First-principles data

Al–Sb oxidation by H2O2(aq) in AlSb modeled as the AlCl2(H2O)-SbH2 cluster, reactants plus 3 explicit H2O, etchant conc. 1 M, multistep oxidative route | PBE0-D3(BJ)/SMD//B3LYP-D4 (remark: this method missed its lab check; the change with temperature is unreliable; the metal has fewer neighbors than in many solids, so may react far more easily than its film; the metal may hold too few waters; ωB97M-V's barriers on metals are below measured ones) | log10 of the per-bond transition state theory rate in s⁻¹ at 80 °C in 1 M etchant: 6.9
Si–N bond cleavage by aqueous OH⁻ in the silicon nitride cluster model SiF3-NHSiF3, explicit solvation by 3 further H2O, 1 mol dm⁻³ etchant, by an associative mechanism | PBE0-D3(BJ)/SMD//B3LYP-D4 (remark: this method missed its lab check; the change with temperature is unreliable; ωB97M-V's Si-N barriers are far below those from measured etch rates) | log10 of the per-bond transition state theory rate in s⁻¹ at 80 °C in 1 M etchant: 0.6
Si–H hydrolysis step for Si(SiH3)F2-H in water, facilitated by NH3 (silicon cluster model), explicit solvation by 3 further H2O, 1 mol dm⁻³ etchant, by an associative mechanism | PBE0-D3(BJ)/SMD//B3LYP-D4 (remark: this method missed its lab check; the change with temperature is unreliable) | log10 of the per-bond transition state theory rate in s⁻¹ at 80 °C in 1 M etchant: 5.4
cleavage of the Y–O bond by HCl in water for the YCl2(H2O)-OY(OH)2(H2O) cluster model of Y2O3, pathway with the new ligand coordinating to the metal first, 3 additional explicit waters, preformed etchant complex at 1 mol/L | r²SCAN-D4/SMD//B3LYP-D4 (remark: this method missed its lab check; the change with temperature is unreliable; the metal has fewer neighbors than in many solids, so may react far more easily than its film; the metal may hold too few waters; ωB97M-V's barriers on metals are below measured ones; forms with a further bridge, which can be much lower, were left out) | per-bond log10 TST rate (rate in s⁻¹) for 1 M preassociated etchant at T = 80 °C: 6.0